Calculated properties

compound  case  method  remark  total desorption energy of the two gaseous products [eV]
OH-terminated amorphous SiO2 (4.1 OH nm⁻²)  etch step (*O)SiF3 + HF(g) + MeOH(g) → *OH + CH3OH(g) + SiF4(g) (HF breaking the last Si-O back bond, with MeOH as the proton's relay; once the site has reacted with 2 HF), Si center with bond distances of 1.56, 1.57 and 1.57 Å to F and 1.60 Å to O before reaction, 1.60 Å bond cleaved, 1.45 nm² simulation cell  RPBE//r2SCAN+rVV10  not checked against measurements; a better way to the gas may need less; one patch of a glass that a learned potential made; one site of one small amorphous model; the surface is metastable, as it has a lower form  -0.24